Simulation summary

The (11-20) surface plane of TaAlN₂ (tantalum aluminum nitride) (P3m1, no. 156) (4.7 Å thin film) was studied in DFT (r2SCAN), where its surface formation energy equals 1.6 J/m^2.
The (010) surface plane of AuBaSbTe₃ (P2₁/m, no. 11) (6.7 Å thin film) was studied in DFT (PBEsol), where its surface formation energy equals 0.4 J/m^2.